Simulation summary

crystal; space group; case; theory; result
tetragonal CdSnSe2; #123; -; r²SCAN; "DOS near EF (about ±0.2 eV) 0.160 states/eV per atom; avg. Fermi velocity vF 7.803 10⁵ m/s"
La2InGa3Al4; Amm2; +1.6% uniaxial strain along [001]; SevenNet-l3i5 (machine-learned potential); frequency of the lowest Γ-point optical mode (negative values denote imaginary frequencies) 42.90 cm-1
SnWMoSe6; Cm; -; r2SCAN+rVV10; V/N 22.6 Å³ per atom
orthorhombic Sc2Pd2ZnAu; #38; -; HSE12s; V/N 17.3 Å³ per atom